Calculated properties

compound, space group, case, method, remark, result
antimony arsenide, R3m, -, r²SCAN, doubtful: it includes the strain energy of another functional's geometry, energy of mixing from Sb and As in the R-3m structure -11.08 meV/atom
B2 TiZn, Pm-3m, "(110) surface, 11.0 Å film", PBEsol, -, surface energy 2.13 J/m2
4H-tin(IV) selenide, -, "In(Sn), -3% biaxial strain in the (0001) plane, 1/8 doping", PBE+D3(BJ), -, lattice constant a 3.724 Å; lattice constant c 12.32 Å; mean distance from the doped site to its 6 nearest neighbours 2.731 Å; change in volume per atom -0.098 %
ordered Hf0.4Zr0.6N, R-3m, "O(N) (site 3 of 3), dopant: O, 6.67%", PBEsol, -, density of states within about 0.4 eV of the Fermi level 0.318 states/eV per atom
lithium tellurite, C2/c, -, PBE+D3(BJ), -, computed smallest direct gap 3.519 eV
Co2NiSi6, P-3m1, "(11-20)-oriented surface, 7.5 Å slab", LDA, doubtful: it includes the strain energy of another functional's geometry, surface energy 2.01 J/m2
filled skutterudite LaFe4P12, -, "Al(Fe), dopant: Al, 25%", r²SCAN, -, density of states within about 0.4 eV of the Fermi level 0.094 states/eV per atom
VRuN, I-4m2, "(100) surface, 10.1 Å film", r²SCAN, -, density of states within about 0.2 eV of the Fermi level 0.648 states/eV per atom